DFT results

Task: estimate the PBEsol on r2SCAN+rVV10 geometries result for an isolated slab with 6 metal-atom layers built from bulk P42/nmc ZrO<sub>2</sub> in the (001) orientation (3.6 × 3.6 × 5.2 Å cell setting, each surface with 1 × (2 N in place of 3 O) per 26 Å² cell) (remark: not checked against measurements; it may have no barrier to the lower form; only metastable).
Answer: surface energy σ (mean of both faces, relative to the crystal and free NH3 and H2O at 0 K) 4.80 J/m2, formation energy relative to bulk monoclinic P21/c and gas-phase NH<sub>3</sub> and H<sub>2</sub>O at 0 K 1369.9 meV per cation, ΔE per 3 O → 2 N substitution (vs. bare film, NH<sub>3</sub> in, H<sub>2</sub>O out, negative if favorable) 5.563 eV and magnitude of the vacuum-level offset between the two faces 0.01 eV

Q: What does r2SCAN+rVV10//rev-vdW-DF2 give for the (10-10) surface plane of hexagonal TaSi<sub>2</sub> (#181) (outer planes as cut: Si/Si2/Ta/Si2 at depths of 0.0/0.7/1.3/2.0 Å) (remark: not checked against measurements)?
A: The surface energy σ (at mid-range chemical potentials) is 2.56 J/m2.

Task: estimate the HSE06 on r2SCAN+rVV10 geometries result for a free-standing (010) slab of monoclinic (P21/c) Hf<sub>0.5</sub>Zr<sub>0.5</sub>O<sub>2</sub> with 6 cation layers (Hf/Zr alternating plane by plane, ε<sub>xx</sub> = ε<sub>yy</sub> = -3%, unpassivated) (remark: not checked against measurements).
Answer: surface energy σ (mean of both faces, relative to the equally strained crystal) 1.32 J/m2, energy difference ΔE relative to the undeformed monoclinic (P21/c) bulk crystal 409.2 meV per cation, energy of the bulk counterpart under the same strain above the strain-free bulk P21/c phase 65.7 meV per cation and magnitude of the vacuum-level offset between the two faces 0.04 eV

Task: estimate the PBEsol on r2SCAN+rVV10 geometries result for an isolated slab with 8 metal-atom layers built from bulk P42/nmc HfO<sub>2</sub> in the (100) orientation (top and bottom surfaces each with 3 additional O bonded as peroxide per 37 Å² in-plane cell, indices in the 3.6 × 3.6 × 5.2 Å basis) (remark: not checked against measurements; it may have no barrier to the lower form; only metastable).
Answer: surface energy σ (mean of both faces, relative to the crystal and free O2 at 0 K) 2.03 J/m2, formation energy relative to monoclinic P21/c bulk and gas-phase O<sub>2</sub> at 0 K 716.6 meV per cation and magnitude of the vacuum-level offset between the two faces 0.37 eV

Task: estimate the r2SCAN on r2SCAN+rVV10 geometries result for an isolated slab of 4 cation layers cleaved from bulk rutile TiO<sub>2</sub> (P42/mnm) along the (110) plane (2×1 surface supercell (38 Å²), each surface carrying 2 substitutional NH on O sites) (remark: not checked against measurements).
Answer: surface energy σ (mean of both faces, relative to the crystal and free NH3 and H2O at 0 K) 1.50 J/m2 and reaction energy ΔE per replacement of O with NH on the pristine film, consuming NH<sub>3</sub> and releasing H<sub>2</sub>O (negative if favourable) 1.076 eV